HSE06 hybrid DFT run on CoRuCaAs₂ in I4̄m2 (remark: doubtful: it relaxed to a cell whose proportions differ from the given one's by over 8%) finished: mean atomic volume = 16.7 Å^3/atom
MACE-MPA-0 (machine-learned potential) run on AgY₂P₂O in C2/m (remark: without LO-TO splitting) finished: highest-frequency Γ mode without LO–TO splitting = 414 1/cm